Calculated properties

| Formula | Space group | Case | Theory | Longest distance from N to its first shell of neighbours [Å] | Change in volume [%] |
|---|---|---|---|---|---|
| AlB<sub>3</sub>N<sub>4</sub> | Imm2 | at 2 GPa | PBE+D3(BJ) | 1.565 | -5.482 |